RuCo2Ti3Si3 in Amm2 was studied in r²SCAN, where its average distance between Ru and its 12 nearest neighbours equals 2.671 Å.
NiCu3RuCoW2 in C2/m was studied in r²SCAN, where its average distance between Ru and its 12 nearest neighbours equals 2.622 Å and its average distance between Co and its 12 nearest neighbours equals 2.622 Å.